Simulation summary

Crystal	Space group	Theory	Shear modulus [GPa]	Young's modulus [GPa]	Poisson ratio	Density [g/cm³]	Hydrostatic bulk modulus [GPa]	Universal anisotropy index
Mg3PN	P4/mbm	DFT (r2SCAN)	82.5	194	0.17	2.73	98.8	0.07